DFT results

DFT (r2SCAN) predicts that a (100) film of CGe<sub>2</sub>Mo<sub>2</sub>Y<sub>2</sub> (about 9 Å thick (on the ordered crystal's own axes), with Nb for the outermost Mo) has a density of states within about 0.2 eV of the Fermi level of 0.533 states/eV per atom.
SCAN+rVV10 gives orthorhombic AuScY<sub>2</sub>(1 0 0) surface (Imm2, #44) (5.4 Å film) a density of states within about 0.2 eV of the Fermi level of 1.175 states/eV per atom.
hybrid DFT (HSE06) gives hexagonal CuGaN<sub>2</sub>Ti<sub>4</sub>(11-20) surface (P-6m2, #187) (7.4 Å film) a density of states within about 0.2 eV of the Fermi level of 0.397 states/eV per atom.
DFT (PBEsol) gives BaRuP (P4/nmm) a density of states within about 0.2 eV of the Fermi level of 0.666 states/eV per atom, a shear modulus (Hill average) of 21.65 GPa, a Young's modulus (Hill average) of 54.40 GPa, an elastic constant C11 of 130.0 GPa, an elastic constant C12 of 37.53 GPa and an elastic constant C13 of 12.62 GPa.
DFT (PBEsol) gives the (111) surface of Ni6In2C (Fm-3m) (17.3 Å film) a density of states within about 0.2 eV of the Fermi level of 0.608 states/eV per atom.
DFT (r2SCAN) predicts that tetragonal FeMnNi<sub>3</sub>Pt (P4mm, #99) has a density of states within about 0.2 eV of the Fermi level of 0.842 states/eV per atom, a spin polarisation near the Fermi level of -59.17 % and a largest spin moment on one atom of 3.653 μB.
DFT-LDA predicts that hexagonal GeNi<sub>3</sub>Si<sub>2</sub>Ti<sub>3</sub>(10-10) surface (P-62m, #189) (10.5 Å film) has a density of states within about 0.2 eV of the Fermi level of 0.745 states/eV per atom.
HSE03 predicts that tetragonal Bi<sub>3</sub>InTe<sub>4</sub> (I4/mmm, #139) has a density of states within about 0.2 eV of the Fermi level of 0.482 states/eV per atom.
hybrid DFT (HSE06) predicts that orthorhombic CoIn<sub>2</sub>(1 0 0) surface (Fddd, #70) (3.9 Å film) has a density of states within about 0.2 eV of the Fermi level of 0.314 states/eV per atom and a largest spin moment on one atom of 1.900 μB.
rev-vdW-DF2 gives tetragonal Nb<sub>5</sub>W<sub>3</sub>(1 1 0) surface (P4/mmm, #123) (4.5 Å film) a density of states within about 0.2 eV of the Fermi level of 1.394 states/eV per atom.
DFT (PBEsol) predicts that rhombohedral Al<sub>4</sub>IrNiRh<sub>2</sub>(10-10) surface (R-3m, #166) (6.0 Å film) has a density of states within about 0.2 eV of the Fermi level of 0.287 states/eV per atom.
DFT (r2SCAN) gives tetragonal AgHfZr(1 1 0) surface (I4mm, #107) (6.8 Å film) a density of states within about 0.2 eV of the Fermi level of 1.431 states/eV per atom.
hybrid DFT (HSE06) gives tetragonal Ir<sub>3</sub>Rh<sub>5</sub> (P4/mmm, #123) a density of states within about 0.2 eV of the Fermi level of 0.832 states/eV per atom.
hybrid DFT (HSE06) predicts that the (100) surface of Sc3GeN (P4/mbm) (12.2 Å film) has a density of states within about 0.2 eV of the Fermi level of 0.638 states/eV per atom.
DFT (r2SCAN) predicts that trigonal As<sub>2</sub>CaCu<sub>2</sub>(11-20) surface (P-3m1, #164) (8.0 Å film) has a density of states within about 0.2 eV of the Fermi level of 0.577 states/eV per atom.
hybrid DFT (HSE06) predicts that orthorhombic CoSiZr(0 0 1) surface (Pnma, #62) (10.6 Å film) has a density of states within about 0.2 eV of the Fermi level of 0.550 states/eV per atom.
hybrid DFT (HSE06) predicts that tetragonal BCoMg(1 0 1) surface (P4/nmm, #129) (11.9 Å film) has a density of states within about 0.2 eV of the Fermi level of 0.232 states/eV per atom.
DFT (r2SCAN) gives the (101) surface of Sc5Ru4Pt (P4/mmm) (9.4 Å film) a density of states within about 0.2 eV of the Fermi level of 0.763 states/eV per atom.
DFT (PBEsol) predicts that rhombohedral Sn<sub>4</sub>Ti<sub>7</sub>(10-11) surface (R-3m, #166) (9.5 Å film) has a density of states within about 0.2 eV of the Fermi level of 1.079 states/eV per atom.
r2SCAN+SOC gives orthorhombic CaGa<sub>4</sub>Ir(0 0 1) surface (Pmma, #51) (13.8 Å film) a density of states within about 0.2 eV of the Fermi level of 0.391 states/eV per atom.
hybrid DFT (HSE06) predicts that hexagonal Ge<sub>2</sub>Mg<sub>4</sub>PdPt (P-6m2, #187) has a density of states within about 0.2 eV of the Fermi level of 0.194 states/eV per atom.
HISS gives orthorhombic NaO<sub>3</sub>(0 1 0) surface (Imm2, #44) (13.5 Å film) a density of states within about 0.2 eV of the Fermi level of 0.230 states/eV per atom.
r2SCAN+SOC predicts that the (001) surface of V4Pd5 (I4/mmm) (3.7 Å film) has a density of states within about 0.2 eV of the Fermi level of 1.109 states/eV per atom.
DFT (r2SCAN) predicts that orthorhombic Ga<sub>4</sub>Mg<sub>2</sub>Zn<sub>3</sub>(1 1 0) surface (Fmmm, #69) (4.4 Å film) (remark: doubtful: the cells may differ in a second way, such as a distortion that only some of them made, so their differences needn't come from the stated change) has a density of states within about 0.2 eV of the Fermi level of 0.260 states/eV per atom.